zinc-blende GaP in F-43m, N on P's site next to a vacancy of Ga, charge -2, spin 1/2, about C1 symmetry, nucleus: Ga with 4 P at 2.37 to 2.41 Å, 5.58 Å from the atom with the most spin by r²SCAN on HSE06 geometries (remark: the isotropic part lacks core polarization; in a test radical the isotropic part was over 25% off the all-electron value) => A_iso(⁶⁹Ga) 37.8 MHz, dipolar hyperfine coupling T(⁶⁹Ga) (A∥ = A_iso + 2T) 8.41 MHz
wurtzite GaN, beryllium–manganese defect pair (Be_i–Mn_Ga), charge +1, spin 5/2, about Cs symmetry, nucleus: Ga with 4 N at 1.88 to 2.03 Å and 1 Be at 2.27 Å, 3.6 Å from the atom with the most spin, mean of 2 alike by HSE06 hybrid DFT (remark: the isotropic part lacks core polarization) => A_iso(⁶⁹Ga) 8.74 MHz, dipolar hyperfine coupling T(⁶⁹Ga) (A∥ = A_iso + 2T) 0.58 MHz
zinc blende GaAs in #216, vacancy–beryllium defect pair (VAs–BeGa), charge -1, spin 1/2, about Cs symmetry, nucleus: Ga with 3 As at 2.49 Å, with the most spin by DD-PBE0 on HSE06 geometries (remark: this charge is never the stable one; the isotropic part lacks core polarization) => A_iso(⁶⁹Ga) 1993 MHz, dipolar hyperfine coupling T(⁶⁹Ga) (A∥ = A_iso + 2T) 62.5 MHz
monoclinic Ga2O3, silicon–magnesium defect pair (SiGa–MgGa), charge +1, spin 1/2, on the Ga site with 4 O at a mean 1.84 Å and the Ga site with 6 O at a mean 2.00 Å, about C1 symmetry, nucleus: Ga with 4 O at 1.81 to 1.92 Å, 1.92 Å from the atom with the most spin by HSE06 hybrid DFT (remark: the isotropic part lacks core polarization) => A_iso(⁶⁹Ga) -76.4 MHz, dipolar hyperfine coupling T(⁶⁹Ga) (A∥ = A_iso + 2T) 2.01 MHz
InGaZnO4 in #10, tungsten on the gallium site (WGa), Ga and Zn ordered in rows, charge +2, spin 1/2, about Cs symmetry, nucleus: Ga with 4 O at 1.87 to 1.92 Å, 3.26 Å from the atom with the most spin by PBEsol on HSE06 geometries (remark: sensitive to the k-mesh; the isotropic part lacks core polarization) => A_iso(⁶⁹Ga) 380 MHz, dipolar hyperfine coupling T(⁶⁹Ga) (A∥ = A_iso + 2T) 4.44 MHz